DFT results

Crystal  Space group  Functional  Remark  Energy of mixing from Bi2MnFeO6 and Sb2MnFeO6 in the R3 structure [meV/atom]
BiSbMnFeO6  R3  DFT (r2SCAN)  doubtful: it includes the strain energy of another functional's geometry  3.093